{"compound": "RhSbSe", "space_group": "P2_13", "system": "interstitial hydrogen", "method": "HSE06", "transition level above valence band (0/-1) [eV]": 1.16, "transition level below conduction band (0/-1) [eV]": 0.04}
{"compound": "GaCr4C2S", "space_group": "P-6m2", "method": "r2SCAN+SOC", "magnetic anisotropy constant [MJ/m³]": -0.66, "magnetic anisotropy energy [meV per magnetic atom]": -0.097}